Calculated properties

rMS-RPBEl gives Pd substituting for Rh (next to 6 Rh and 6 Ru) in Ru3RhPt (space group P3m1) (16.7% Pd) a density of states within about 0.4 eV of the Fermi energy of 1.067 states/eV per atom.
HSE predicts that V_{K}[0] in KLaFe2O6 (space group P4/mmm) (40-atom host supercell) has a density of states within about 0.4 eV of the Fermi energy of 0.083 states/eV per atom, a spin polarization P close to the Fermi level of 96.90 %, a net μ_spin per cell of 31 μ_B and a max. atomic spin moment m_s of 3.545 μ_B.
r²SCAN predicts that Pd_{Au} in B11 TiAu (space group P4/nmm) (substituted fraction x = 1/16) has a density of states within about 0.4 eV of the Fermi energy of 0.547 states/eV per atom.
HSE gives Pd_{Ru} (site 1 of 2) in Ru2CoNiAl4 (space group P4/mmm) (substituted fraction x = 1/8) a density of states within about 0.4 eV of the Fermi energy of 0.160 states/eV per atom.